Calculated properties

| formula | system | method | remark | transition level above valence band of amorphous InGaZnO4 (0/-1) [eV] |
|---|---|---|---|---|
| Ga on Si's site near the interface of amorphous SiO2 on amorphous InGaZnO4 | 0.3 Å into the amorphous SiO2 from interface 2, at a site bonded to 4 O | r2SCAN | one site in one model; the same calculation in HSE06 missed its lab check | 0.09 |